cubic hafnium monocarbide (HfC) (space group No. 225), vacancy-mediated Al diffusion, C-site substitutional–vacancy pair, vacancy also on the C site by r2SCAN → magnetic moment of Al (in the lowest state) 0 μB, relaxation volume (in the lowest state) 13.0 Å³, shortest Al-Hf distance (in the lowest state) 2.51 Å, shortest Al-C distance (in the lowest state) 3.25 Å